Calculated properties

We ran PBEsol on ordered Mg0.25Hg0.75Se0.125S0.125Te0.75 [R3m] and found that its V/N is 32 A^3/atom.
We ran PET-OMAD-S (machine-learned potential) on ordered W$_{0.5}$Mo$_{0.5}$N [P3m1, no. 156] and found that its V/N is 12 A^3/atom.
We ran PET-OMat-S (machine-learned potential) on ordered In$_{0.75}$Ga$_{0.25}$Se [I422, no. 97] and found that its V/N is 28 A^3/atom.
We ran MACE-MPA-0 (machine-learned potential) on ordered Ta$_{0.5}$Nb$_{0.5}$Ru [P4/mmm, no. 123] and found that its V/N is 16 A^3/atom.